Calculated properties

We ran LAK on r2SCAN geometries on a Zn atom (bonded to 5 O at 2.02 to 2.14 Å) in amorphous InZnO_x (In/Zn = 1/3) (quenched sample no. 5, free of defects) (remark: such values missed their lab check; a learned potential made the glass; the sign means little, as η is near 1) and found that its quadrupole coupling C_Q of ⁶⁷Zn is -14.7 MHz.

When a Zn atom (bonded to 5 O; to 4 O without the defect; 3.88 Å from the defect) at interstitial H (charge +1; as a hydroxyl; nearest metals In at 2.6 Å, In at 2.7 Å, In at 2.8 Å, Zn at 3.0 Å and In at 3.1 Å) in amorphous In-Zn oxide (In:Zn = 1:1) is calculated with r2SCAN meta-GGA (remark: such values missed their lab check; a learned potential made the glass), the quadrupole coupling C_Q of ⁶⁷Zn is 22.2 MHz and the field-gradient asymmetry η is 0.40.

When a Zn atom (bonded to 4 O; 2.73 Å from the defect) at interstitial H (charge -1; as a hydroxyl; nearest metals Zn at 2.4 Å, Zn at 2.4 Å, Zn at 2.4 Å, Zn at 2.6 Å and Zn at 2.7 Å) in amorphous InZnO_x (In/Zn = 1/5) is calculated with r2SCAN meta-GGA (remark: such values missed their lab check; a learned potential made the glass; metals trap two of the electrons, and in HSE06 such forms are almost never as stable as charge +1; includes a lasting rearrangement of the glass), the quadrupole coupling C_Q of ⁶⁷Zn is -11.9 MHz and the field-gradient asymmetry η is 0.84.

When a Zn atom (with a share of the trapped electrons; neighbours O at 2.01 and 2.05 Å; nearest metal Zn at 2.43 Å; 2.66 Å from the defect) at interstitial H (charge -1; as a hydroxyl; nearest metals Ga at 2.5 Å, Zn at 2.6 Å, Ga at 2.7 Å, Zn at 2.7 Å and Zn at 2.7 Å) in amorphous GaZnO_x (Ga/Zn = 1/2) is calculated with r2SCAN meta-GGA (remark: such values missed their lab check; a learned potential made the glass; metals trap two of the electrons, and in HSE06 such forms are almost never as stable as charge +1), the quadrupole coupling C_Q of ⁶⁷Zn is 33.3 MHz and the field-gradient asymmetry η is 0.22.

When a Zn atom (bonded to 3 O; 2.38 Å from the defect) at interstitial H (charge -1; as a hydroxyl; nearest metals Zn at 2.4 Å, Ga at 2.4 Å, Zn at 2.5 Å, Zn at 2.6 Å and Ga at 2.6 Å) in amorphous 1:3:6 indium-gallium-zinc oxide is calculated with r2SCAN meta-GGA (remark: such values missed their lab check; a learned potential made the glass; metals trap two of the electrons, and in HSE06 such forms are almost never as stable as charge +1; includes a lasting rearrangement of the glass), the quadrupole coupling C_Q of ⁶⁷Zn is 16.3 MHz and the field-gradient asymmetry η is 0.62.

We ran LAK on r2SCAN geometries on a Zn atom (bonded to 4 O; 2.48 Å from the defect) at an O vacancy holding two H (charge +2; as one H on metal and a hydroxyl; the missing O was bonded to 3 In and 1 Zn; nearest metals In at 2.0 Å, Zn at 2.3 Å, In at 2.4 Å, In at 2.8 Å and Zn at 2.8 Å) in amorphous 2:1:3 indium-gallium-zinc oxide (remark: such values missed their lab check; a learned potential made the glass) and found that its quadrupole coupling C_Q of ⁶⁷Zn is 17.9 MHz.

When a Zn atom (bonded to 4 O; to 3 O without the defect; 2.30 Å from the defect) at interstitial H (charge -1; as a hydroxyl; nearest metals Zn at 2.3 Å, Ga at 2.5 Å, Ga at 3.1 Å, Zn at 3.4 Å and Ga at 3.4 Å) in amorphous GaZnO_x (Ga/Zn = 2/1) is calculated with r2SCAN meta-GGA (remark: such values missed their lab check; a learned potential made the glass; metals trap two of the electrons), the quadrupole coupling C_Q of ⁶⁷Zn is 13.9 MHz and the field-gradient asymmetry η is 0.79.

We ran r2SCAN meta-GGA on a Zn atom (bonded to 4 O; to 5 O without the defect; 2.68 Å from the defect) at interstitial H (charge -1; as H on metal; nearest metals Zn at 1.6 Å, Zn at 1.8 Å, Zn at 2.7 Å, Zn at 3.0 Å and Ga at 3.1 Å) in amorphous In-Ga-Zn oxide (In:Ga:Zn = 1:1:4) (remark: such values missed their lab check; a learned potential made the glass; usually not the lowest form at this charge) and found that its quadrupole coupling C_Q of ⁶⁷Zn is -22.8 MHz and its field-gradient asymmetry η is 0.34.

We ran r2SCAN meta-GGA on a Zn atom (bonded to 4 O; 2.64 Å from the defect) at interstitial H (charge +1; as a hydroxyl; nearest metals Zn at 2.4 Å, Zn at 2.4 Å, Zn at 2.5 Å, Zn at 2.6 Å and In at 2.8 Å) in amorphous In-Zn oxide (In:Zn = 1:2) (remark: such values missed their lab check; a learned potential made the glass) and found that its quadrupole coupling C_Q of ⁶⁷Zn is -6.3 MHz and its field-gradient asymmetry η is 0.78.